DFT results

trigonal HgSbAs(11-20) [P3m1, No. 156], 21.8 Å thick
functional: BEEF-vdW
electronic DOS in a window of about ±0.2 eV centered on the Fermi energy: 0.198 states/eV per atom

tetragonal intermetallic Ti2Ga5(100) [P4/mbm, No. 127], 13.6 Å thick
functional: DFT-r2SCAN
electronic DOS in a window of about ±0.2 eV centered on the Fermi energy: 0.737 states/eV per atom

Ba2MgSn6 [P-3m1], (11-20) surface, 10.4 Å film
functional: DFT-HSE06
electronic DOS in a window of about ±0.2 eV centered on the Fermi energy: 0.352 states/eV per atom

tetragonal GdCoSi3 (gadolinium cobalt silicide) [I4mm, No. 107]
functional: DFT-r2SCAN
electronic DOS in a window of about ±0.2 eV centered on the Fermi energy: 0.302 states/eV per atom
spin polarisation near the Fermi level: -0.01 %
maximum spin magnetic moment on a single atom: 7.047 μ_B

monoclinic Hf2ZrTaS8 (hafnium zirconium tantalum sulfide) [C2/m, No. 12], 2D sheet, 2 layers thick
functional: r2SCAN+D3(BJ)-ATM
electronic DOS in a window of about ±0.2 eV centered on the Fermi energy: 0.387 states/eV per atom

tetragonal intermetallic Nb5Ir4Pd [P4/mmm, No. 123]
functional: mBEEF
electronic DOS in a window of about ±0.2 eV centered on the Fermi energy: 0.793 states/eV per atom

EuTl3 [Pm-3m]
functional: PBEsol+SOC
electronic DOS in a window of about ±0.2 eV centered on the Fermi energy: 1.070 states/eV per atom
maximum spin magnetic moment on a single atom: 6.514 μ_B
largest absolute orbital contribution to an atom's magnetic moment: 0.388 μ_B

orthorhombic intermetallic Fe4Co3PtNi2(010) [Amm2, No. 38], 5.4 Å thick
functional: DFT-PBEsol
remark: doubtful
electronic DOS in a window of about ±0.2 eV centered on the Fermi energy: 1.156 states/eV per atom
spin polarisation near the Fermi level: -69.00 %

VCo3, (0001) film, about 14 Å thick, with Fe for the outermost Co
functional: optB88-vdW
remark: doubtful
electronic DOS in a window of about ±0.2 eV centered on the Fermi energy: 1.082 states/eV per atom
spin polarisation near the Fermi level: -7.75 %
maximum spin magnetic moment on a single atom: 1.978 μ_B

rhombohedral intermetallic Pt2NiIn4(10-11) [R-3m, No. 166], 3.6 Å thick
functional: DFT (LDA)
electronic DOS in a window of about ±0.2 eV centered on the Fermi energy: 0.438 states/eV per atom

intermetallic MgYPd, (001) thin film, roughly 13 angstroms thick, using the ordered phase's crystallographic axes, outermost yttrium atoms replaced by lanthanum
functional: DFT-PBEsol
electronic DOS in a window of about ±0.2 eV centered on the Fermi energy: 0.773 states/eV per atom

intermetallic MnIr5, (010) thin film, about 11 Å thick, with platinum in place of the outermost iridium
functional: DFT-r2SCAN
electronic DOS in a window of about ±0.2 eV centered on the Fermi energy: 0.770 states/eV per atom
spin polarisation near the Fermi level: 20.37 %
maximum spin magnetic moment on a single atom: 3.785 μ_B

tetragonal intermetallic TaRuCu2(100) [I4/mmm, No. 139], 7.3 Å thick
functional: DFT-HSE06
electronic DOS in a window of about ±0.2 eV centered on the Fermi energy: 0.433 states/eV per atom

tetragonal intermetallic NbV2Mo(110) [P4/mmm, No. 123], 6.5 Å thick
functional: r2SCAN+SOC
electronic DOS in a window of about ±0.2 eV centered on the Fermi energy: 1.328 states/eV per atom

tetragonal intermetallic Nb4VMn5 [P4/mmm, No. 123]
functional: HISS
electronic DOS in a window of about ±0.2 eV centered on the Fermi energy: 0.211 states/eV per atom

tetragonal LaMnSi (lanthanum manganese silicide) [P4/nmm, No. 129], (100)-oriented surface, 6.0 Å thick
functional: DFT-PBEsol
electronic DOS in a window of about ±0.2 eV centered on the Fermi energy: 0.968 states/eV per atom
spin polarisation near the Fermi level: 3.43 %
maximum spin magnetic moment on a single atom: 1.796 μ_B